First-principles data

PBE gives Mg3Sn3S4Se2 (space group P2/m) (m/n superlattice, m = 1, n = 1) a density of states within about 0.4 eV of the Fermi level of 0.076 states/eV per atom.